First-principles data

With r2SCAN+rVV10, we obtain for CaNiO3 (space group P63mc) a mean atomic volume of 11.0 A^3/atom.